Calculated properties

At the r²SCAN+rVV10 level, Ba2MgAs2 (Cmc21) (absolute temperature 300 K) shows a cubic anharmonicity of the forces at classical thermal amplitudes as a percentage of the harmonic term of 18, a four-phonon scattering as a percentage of all scattering of heat-carrying phonons of 5 and a percent of lattice heat conduction due to interband phonon tunneling of 4.